bare TiN(100), acetone adsorbed, 1.16 nm² cell / r2SCAN+rVV10 / minimum interatomic distance between O of the adsorbed molecule and Ti of the substrate surface: 1.82 Å / minimum interatomic distance between C of the adsorbed molecule and Ti of the substrate surface: 2.26 Å / relative lengthening of the molecule's most elongated C-O bond upon adsorption: 20 % / Bader charge of the adsorbate: -1.01 e
a-TiO2 (4.1 OH/nm²), acetic acid adsorbed, 1.46 nm² cell / r2SCAN+rVV10 (remark: one patch of a glass that a learned potential made) / minimum interatomic distance between O of the adsorbed molecule and Ti of the substrate surface: 2.16 Å / minimum interatomic distance between H of the adsorbed molecule and O of the substrate surface: 1.58 Å / relative lengthening of the molecule's most elongated O-H bond upon adsorption: 5 % / Bader charge of the adsorbate: 0.03 e